We ran r2SCAN+rVV10 with HSE06 band edges on Te vacancy in Mg2TeS [P3m1] (in the growth that favours it most) (remark: further charges may be stable) and found that its formation energy with Fermi level in mid gap is 0.93 eV.
When Mg substituting for Sm in Sm(SeO$_{3}$)Cl [Pnma, No. 62] (assuming phase equilibrium with the bulk decomposition products) is calculated with r2SCAN with HSE06 band edges (remark: further charges may be stable), the formation energy with Fermi level in mid gap is 0.71 eV.
When interstitial Ga in wurtzite GaP [P63mc] (in the growth that favours it most) is calculated with r2SCAN with HSE06 band edges (remark: further charges may be stable), the formation energy with Fermi level in mid gap is 2.93 eV.
When a Sc-on-Sb antisite in ScSb$_{3}$Te$_{6}$ [R$\bar{3}$m, No. 166] (under the most favorable growth conditions for the defect) is calculated with r2SCAN+rVV10 with HSE06 band edges, the formation energy with Fermi level in mid gap is 0.08 eV.